When the reaction BH3* + F* → BH2* + HF* on Mo(110) precovered with 7.1 F per nm² (1.12 nm² cell) is calculated with rev-vdW-DF2 (remark: this method missed its lab check on clean surfaces' barriers; the layer rearranges into a higher form than its reference, and a lower one may exist), the Ea relative to separately adsorbed reactants is 1.46 eV and the transition-state energy relative to that on the clean surface, both referenced to the gas phase is 0.63 eV.
We ran RPBE//rev-vdW-DF2 on the reaction RuCp2* + O* → Ru(Cp)* + cyclo[CH(O)CHCHCHCH]* on Ru(0001) precovered with 5.0 O per nm² (1.59 nm² cell) (remark: a lower path, on which other bonds change too, may exist; the barrier may be too low, as DFT didn't follow the whole path; only an estimate, as no saddle converged) and found that its Ea relative to separately adsorbed reactants is 2.22 eV.